Simulation summary

Crystal, System, Theory, Remark, Quadrupole coupling C_Q of ⁶⁷Zn [MHz]
low-density amorphous InGaZnO4 (5.24 g/cm³), "Zn atom (bonded to 4 O; 3.88 Å from the defect) at interstitial H (charge -1; as H on metal; nearest metals Zn at 1.6 Å, Zn at 1.8 Å, Zn at 3.3 Å, Ga at 3.4 Å and Ga at 3.7 Å)", HSE06 on r2SCAN geometries, such values missed their lab check; a learned potential made the glass; usually not the lowest form at this charge, 35.7